Simulation summary

An O atom (neighbours Zn at 1.84 Å (which has 3 O), Ga at 1.86 Å (4 O), Zn at 1.90 Å (4 O); 3.05 Å from the defect) at an O vacancy (charge +2; the missing O was bonded to 2 Ga and 1 Zn; nearest metals Zn at 2.8 Å, Ga at 3.0 Å, Ga at 3.1 Å, Ga at 3.1 Å and Zn at 3.1 Å) in reduced-density amorphous InGaZnO4 (ρ = 5.24 g cm⁻³) was studied in r2SCAN ΔSCF (remark: not checked against measurements; a learned potential made the glass; includes a lasting rearrangement of the glass; without the cell's charged background, about 0.2 eV higher per unit of positive charge), where its core-level O 1s binding-energy shift (relative to its element's mean in the defect-free film) equals 0.71 eV.
An O atom (bonded to 2 Al at 1.75 to 1.81 Å and 1 Zr at 2.11 Å; 2.2 Å from the defect's centre; 1.2 Å into the amorphous Al2O3 from the interface) at interstitial H (charge -1; 0.1 Å into the amorphous Al2O3 from the interface) in a stack of non-crystalline ZrO2 layer over a non-crystalline Al2O3 underlayer was studied in HSE06 ΔSCF (remark: atoms' shifts narrowly missed their lab check; one small model of the interface; includes this model's interface dipole), where its core-level O 1s binding-energy shift (relative to the mean line inside the amorphous ZrO2 without the defect) equals 0.14 eV.
An O atom (bonded to 1 H at 0.96 Å, 1 Ga at 1.85 Å and 1 Zn at 2.16 Å; bonded to the added H; 0.8 Å into the amorphous InGa3Zn2O8 from the interface) at interstitial H (charge +1; 0.7 Å into the amorphous InGa3Zn2O8 from the interface) in a stack of non-crystalline Al2O3 layer over a non-crystalline InGa3Zn2O8 underlayer was studied in HSE06 ΔSCF (remark: atoms' shifts narrowly missed their lab check; one small model of the interface; includes a wider rearrangement of the stack), where its core-level O 1s binding-energy shift (relative to the same atom without the defect) equals 1.57 eV.
Within PBEsol ΔSCF on r2SCAN+rVV10 geometries, an O atom (in C3H7AlO; bonded to C and Al; accepting an H bond from O) of the adsorbed product of the step O-AlMe(OiPr)* + H → O-Al(OiPr)* + CH4 (earlier: AlMe2(OiPr) monomer binds at O-H and loses Me as CH4) on silanol-terminated SiO2 (α-cristobalite, (101) face) with 4.9 single ≡Si–OH sites per nm² (coverage 0.61 per nm²) (remark: not checked against measurements; the product may have lower forms) is found to have a core-level O 1s binding-energy shift (relative to O bonded to C and Al in gaseous AlMe2(OiPr)) of -0.02 eV.
An O atom (of a hydroxyl; neighbours Ga at 1.78 Å (which has 4 O); H at 0.978 Å; 0.98 Å from the defect) at interstitial H (charge -1; as a hydroxyl; nearest metals Ga at 2.4 Å, Ga at 2.7 Å, Ga at 2.8 Å, Ga at 2.9 Å and Ga at 3.1 Å) in Ga2O3 with an amorphous structure was studied in LAK ΔSCF on r2SCAN geometries (remark: a learned potential made the glass; metals trap two of the electrons, and in HSE06 such forms are almost never as stable as charge +1; without the cell's charged background, about 0.2 eV higher per unit of positive charge), where its core-level O 1s binding-energy shift (relative to its element's mean in the defect-free film) equals -0.04 eV.
An O atom (neighbours Zn at 2.05 Å (which has 4 O), In at 2.13 Å (5 O), In at 2.13 Å (5 O), In at 2.14 Å (6 O); 2.67 Å from the defect) at an O vacancy (charge 0; the missing O was bonded to 3 In and 1 Zn; nearest metals Zn at 1.9 Å, In at 2.1 Å, In at 2.2 Å, In at 2.7 Å and Zn at 3.3 Å) in amorphous In-Zn oxide (In:Zn = 1:1) was studied in HSE06 ΔSCF on r2SCAN geometries (remark: not checked against measurements; a learned potential made the glass; the structure isn't a minimum in HSE06; it may ionize in a larger cell), where its core-level O 1s binding-energy shift (relative to its element's mean in the defect-free film) equals -0.06 eV.
An O atom (of a hydroxyl; neighbours Zn at 2.03 Å (which has 4 O), Zn at 2.05 Å (5 O), In at 2.26 Å (5 O); H at 0.979 Å; 0.98 Å from the defect) at interstitial H (charge +1; as a hydroxyl; nearest metals Zn at 2.3 Å, Zn at 2.4 Å, Zn at 2.4 Å, In at 2.5 Å and Ga at 3.0 Å) in amorphous In-Ga-Zn oxide (In:Ga:Zn = 4:2:3) was studied in HSE06 ΔSCF on r2SCAN geometries (remark: a learned potential made the glass; without the cell's charged background, about 0.2 eV higher per unit of positive charge), where its core-level O 1s binding-energy shift (relative to its element's mean in the defect-free film) equals 1.61 eV.
Within PBEsol ΔSCF on r2SCAN+rVV10 geometries, an O atom (bonded to 3 Mo of the surface; one of 2 alike) of reacted RuO4 (split into ORu (on Mo) and 3 × O (on Mo)) on clean Mo(110) (coverage 0.89 per nm²) (remark: not checked against measurements; other products may be lower) is found to have a core-level O 1s binding-energy shift (relative to O bonded to Ru in gaseous RuO4, after adding the adsorbate-free surface's work function) of -4.24 eV.
An O atom (neighbours Ga at 1.83 Å (which has 4 O), Zn at 1.95 Å (4 O), Zn at 2.03 Å (5 O), In at 2.19 Å (5 O); 3.55 Å from the defect) at interstitial H (charge -1; as H on metal; nearest metals Zn at 1.7 Å, In at 1.9 Å, In at 2.9 Å, Zn at 3.1 Å and In at 3.5 Å) in In-Ga-Zn oxide (amorphous, 5:1:3 metal atomic ratio) was studied in LAK ΔSCF on r2SCAN geometries (remark: not checked against measurements; a learned potential made the glass; usually not the lowest form at this charge; includes a lasting rearrangement of the glass; without the cell's charged background, about 0.2 eV higher per unit of positive charge), where its core-level O 1s binding-energy shift (relative to its element's mean in the defect-free film) equals 0.41 eV.
An O atom (neighbours Ga at 1.92 Å (which has 4 O), Zn at 2.02 Å (4 O), Zn at 2.02 Å (4 O), Zn at 2.11 Å (4 O); 2.99 Å from the defect) at interstitial H (charge -1; as H on metal; nearest metals Zn at 1.6 Å, Zn at 1.7 Å, Ga at 2.3 Å, Zn at 2.9 Å and Zn at 3.0 Å) in amorphous In-Ga-Zn oxide (In:Ga:Zn = 1:3:6) was studied in HSE06 ΔSCF on r2SCAN geometries (remark: not checked against measurements; a learned potential made the glass; usually not the lowest form at this charge; without the cell's charged background, about 0.2 eV higher per unit of positive charge), where its core-level O 1s binding-energy shift (relative to its element's mean in the defect-free film) equals 0.25 eV.
An O atom (bonded to 2 Hf at 2.06 to 2.07 Å and 1 Pt at 2.21 Å; 2.3 Å into the amorphous HfO2 from the electrode's outer plane) in a stack of amorphous HfO2 between Pt(111) electrodes was studied in LAK ΔSCF on r2SCAN geometries (remark: atoms' shifts narrowly missed their lab check; one small model of the interface; the stack has a lower, rebuilt form; the shift's zero is unsure by a few tenths of an eV), where its core-level O 1s binding-energy shift (relative to the mean line 3 to 5.5 Å from the metal in the amorphous HfO2) equals -0.53 eV.
An O atom (neighbours Zn at 1.87 Å (which has 4 O), Ga at 1.95 Å (5 O), Zn at 2.07 Å (4 O), In at 2.28 Å (5 O); 2.17 Å from the defect) at an O vacancy (charge +2; the missing O was bonded to 1 In, 1 Ga and 2 Zn; nearest metals Zn at 1.9 Å, Ga at 2.0 Å, In at 2.0 Å, Zn at 2.7 Å and Zn at 3.7 Å) in amorphous In-Ga-Zn oxide (In:Ga:Zn = 2:1:1) was studied in HSE06 ΔSCF on r2SCAN geometries (remark: not checked against measurements; a learned potential made the glass; includes a lasting rearrangement of the glass; without the cell's charged background, about 0.2 eV higher per unit of positive charge), where its core-level O 1s binding-energy shift (relative to its element's mean in the defect-free film) equals 0.32 eV.